formula; symmetry; system; functional; remark; result
Mo(OH)Cl4* + H* → MoCl4* + H2O* step on the (110) surface of Mo; -; -; r²SCAN+rVV10//rev-vdW-DF2; "the same calculation in rev-vdW-DF2 missed its lab check; only an estimate, as no saddle converged"; activation energy relative to the separately adsorbed reactants 0.92 eV
(-111) face of bare monoclinic ZrO2; -; ordered monolayer of the amine C18H39N (R-NH2 → RNH2*, R = octadecyl), surface density 2.25 molecules per nm², 1 in each cell; optB88-vdW on rev-vdW-DF2 geometries; "this kind of calculation missed its lab check; such changes were mostly too negative"; work function change upon coating (vacuum level shift, no band bending) -1.38 eV
diamond cubic elemental silicon; Fd-3m, cubic; gallium at an interstitial site, charge +1, atom: Si with 4 Si at 2.35 to 2.43 Å and 1 Ga at 2.49 Å, 2.5 Å from the defect; PBEsol ΔSCF on r²SCAN geometries; "such values missed their lab check; one k-point can split like atoms by about 0.3 eV; the frozen core may make Si's shifts 10 to 20% too large"; Si 2p core-level shift relative to the perfect crystal 0.58 eV
a-In–Ga–Zn–O with cation ratio In:Ga:Zn = 1:3:6; -; "Zn atom (neighbours O at 1.88, 1.97 and 1.99 Å; nearest metal Zn at 2.84 Å; 2.11 Å from the defect) at an O vacancy (charge +1; the missing O was bonded to 4 Zn; nearest metals Zn at 1.8 Å, Zn at 2.1 Å, Zn at 2.7 Å, Zn at 2.8 Å and Ga at 3.5 Å)"; DFT (r2SCAN); "not checked against measurements; a learned potential made the glass; the isotropic part lacks core polarization; this form is never the stable one in HSE06"; "isotropic ⁶⁷Zn hyperfine coupling constant 212 MHz; ⁶⁷Zn hyperfine principal value (smallest in magnitude) 201 MHz; zinc-67 principal hyperfine parameter A of intermediate magnitude 204 MHz; ⁶⁷Zn hyperfine tensor eigenvalue of greatest magnitude 231 MHz"
clean (110) surface of tungsten; -; "W atom (in Cl3W; bonded to 3 Cl, and to 3 W of the surface) of reacted WCl5 (split into Cl3W (on W) and 2 × Cl (on W)), adsorption density 0.88 nm⁻²"; RPBE ΔSCF on r²SCAN+rVV10 geometries; "its lab check passed, but had no case like this; other products may be lower; less sure for a transition metal in a compound"; "W 4f7/2 core-level binding energy relative to EF (calibrated against one experimental peak) 31.40 eV; W 4f7/2 binding energy shift relative to the substrate peak 0.01 eV"
aqueous conversion of [Hf(NH2O)(OH)3(H2O)2] (distorted pentagonal bipyramidal, singlet, ligand bound by 1 O on N and 1 amine N) to [Hf(NH2OH)(OH)4(H2O)] (octahedral, singlet, ligand bound by 1 O on N, protonated at amine N); -; "balanced by liquid water; ligand, in any protonation state: hydroxylamine"; ωB97M-V/SMD//B3LYP-D4 with no outer waters; not checked against measurements; standard Gibbs energy change (ΔG°, 25 °C) -2.3 kJ mol⁻¹
β-trisilicon tetranitride; -; rhenium dopant on a silicon site, total spin moment of 1 μB in the -4 charge state and 2 μB in the -5 charge state, with a metastable structure in the -4 charge state; HISS; "one charge is never the lowest (negative U); a lower electronic state was found; an unsure charge correction; such values missed their lab check"; "emission FWHM at 0 K for electron capture in charge state -4 0.52 eV; photoluminescence linewidth at 0 K for recombination of a valence-band hole with the defect in charge state -5 0.51 eV"
interstitial Cu in amorphous Y2O3; -; in the -1 charge state, mean over the most stable site of each cell; DFT (r2SCAN); "this method missed its lab check; a learned potential made the glass; charge or spin leaves the guest in some cells"; nearest-neighbour distance from Cu 1.88 angstrom